BaMg4Zn9 (I4/mcm) / DFT (r2SCAN) / E_form: -0.20 eV/atom
Sc2ErTl3Te6 (No. 12) / r2SCAN+rVV10 / E_form: -1.12 eV/atom
S2Cl2 (No. 43) / r2SCAN+rVV10 / E_form: -0.27 eV/atom
TiCoKSe3 (No. 11) / DFT (r2SCAN) / E_form: -1.12 eV/atom
TiV2Rh9 (P4/mmm) / DFT (r2SCAN) / E_form: -0.51 eV/atom
CsLaSe2O8 (No. 147) / DFT (r2SCAN) / E_form: -1.69 eV/atom
BiSnSr (No. 8) / r2SCAN+rVV10 / E_form: -0.62 eV/atom
Ni10NbLa (No. 47) / DFT (r2SCAN) / E_form: -0.12 eV/atom
CaAgLi2F8 (No. 12) / DFT (r2SCAN) / E_form: -2.48 eV/atom
InLiSeS (No. 24) / DFT (r2SCAN) / E_form: -1.09 eV/atom
Bi2Ir (No. 14) / r2SCAN+rVV10 / E_form: -0.06 eV/atom
SnHfScC (No. 187) / DFT (r2SCAN) / E_form: -0.84 eV/atom
SnAg4Se4 (No. 63) / r2SCAN+rVV10 / E_form: -0.18 eV/atom
Ca2Pt3InAl4 (P-4m2) / DFT (r2SCAN) / E_form: -0.90 eV/atom
VCrMgS4 (No. 74) / DFT (r2SCAN) / E_form: -1.27 eV/atom
ZnPtCa4 (No. 15) / DFT (r2SCAN) / E_form: -0.46 eV/atom
Pt2Ti (No. 71) / DFT (r2SCAN) / E_form: -0.94 eV/atom
ZnAu2PdSc4 (No. 166) / DFT (r2SCAN) / E_form: -0.76 eV/atom
AuSc3Ge3 (No. 12) / DFT (r2SCAN) / E_form: -0.80 eV/atom
AuClF2 (No. 52) / r2SCAN+rVV10 / E_form: -0.95 eV/atom
Ir5TaSc4 (No. 123) / DFT (r2SCAN) / E_form: -0.96 eV/atom
Sc2Rh4GaGe (P4/mmm) / DFT (r2SCAN) / E_form: -0.96 eV/atom
Ga3Y10Si3 (No. 189) / DFT (r2SCAN) / E_form: -0.69 eV/atom
Mo13Ti2 (No. 2) / DFT (r2SCAN) / E_form: -0.10 eV/atom
FrFe(SO4)2 (P-3) / r2SCAN+U / E_form: -1.78 eV/atom
Rh3Ni2O8 (No. 12) / r2SCAN+U / E_form: -0.98 eV/atom
MnBaKCl5 (No. 15) / r2SCAN+U+rVV10 / E_form: -2.18 eV/atom
CoPmH6 (No. 166) / DFT (r2SCAN) / E_form: -0.42 eV/atom
RbNaLi6Si2O8 (C2/m) / DFT (r2SCAN) / E_form: -2.50 eV/atom
PuNaCs2F6 (No. 225) / DFT (r2SCAN) / E_form: -3.44 eV/atom
PaScCa2S6 (No. 14) / DFT (r2SCAN) / E_form: -2.14 eV/atom
SnHgK2Po4 (No. 121) / r2SCAN+rVV10 / E_form: -0.54 eV/atom